Simulation summary

| formula | symmetry | system | theory | remark | result |
|---|---|---|---|---|---|
| GaAs (gallium monoarsenide) | F-43m, No. 216 | under (110)[1-10] shear, all other stress components relaxed | DFT-PBEsol | the same calculation in r2SCAN missed its lab check; another distortion may set in much earlier | ideal shear strength (first peak of the true stress) 5.66 GPa |
| GaN (gallium mononitride) | P6_3mc, No. 186 | ordered alloy with Cd substituting for 1 of 8 Ga atoms, hexagonal wurtzite, P3m1-symmetric Ga7CdN8 cell with no net charge, shear deformation in the (10-10)[-12-10] system, otherwise stress-free | DFT-PBEsol | not checked against measurements; earlier instabilities weren't tested | ideal shear strength (first peak of the true stress) 14.7 GPa; engineering shear strain at the peak stress 24.5 %; change in the ideal shear strength from the pure host's -23.3 % |
| Si | Fd-3m | ordered alloy with Sn on 1 of 8 Si sites, neutral Si7Sn cell of symmetry P-43m, in shear on (111) along [11-2], other stresses relaxed | RPBE | not checked against measurements; earlier instabilities weren't tested | ideal shear strength (first peak of the true stress) 6.18 GPa; engineering shear strain at the peak stress 28 %; change in the ideal shear strength from the pure host's -20.8 % |